At the GGA-PBE level, PdRuSi (space group Amm2) (remark: doubtful: it includes the strain energy of another functional's geometry) shows an energy of formation of -0.41 eV/atom. At the r²SCAN level, 10H-silicon carbide (space group P3m1) shows an energy of formation of -0.36 eV/atom. When SiC (phase not stated) is measured, the formation enthalpy is -67 kJ/mol (298 K). According to r²SCAN, MgGe2Sn3O6 (space group P4mm) (remark: doubtful: it includes the strain energy of another functional's geometry) has an energy of formation of -1.48 eV/atom. According to SevenNet-0 (machine-learned potential), MgZnSnSe4 (space group C2/m) has an energy of formation of -0.58 eV/atom. According to PBE+D3(BJ), Ge5S3Se7 (space group Cm) has an energy of formation of -0.22 eV/atom. According to WC, Ag3Au3Sn2 (space group Pm) (remark: doubtful: it includes the strain energy of another functional's geometry) has an energy of formation of -0.10 eV/atom. At the GGA-PBE level, MgLa2Ni2 (space group P4/mbm) shows an energy of formation of -0.32 eV/atom. According to MACE-MPA-0 (machine-learned potential), magnesium titanate (space group C2/c) has an energy of formation of -3.03 eV/atom. As measured, MgTiO3 (R-3) has a formation enthalpy of -1572.6 kJ/mol, or -3.2597 eV/atom (298.15 K, solution calorimetry). According to PET-MAD-S 1.6 (machine-learned potential), Sn2GeC (space group P-4m2) has an energy of formation of 0.59 eV/atom. At the GGA-PBEsol level, BiSbSe3 (space group C2) shows an energy of formation of -0.23 eV/atom. According to r²SCAN, alpha-cristobalite silica has an energy of formation of -3.05 eV/atom. When it is measured, the formation enthalpy is -909.5 kJ/mol, or -3.142 eV/atom (α-cristobalite, 298 K). According to GGA-PBE, ThCr2Si2-type BaCo2As2 has an energy of formation of -0.60 eV/atom.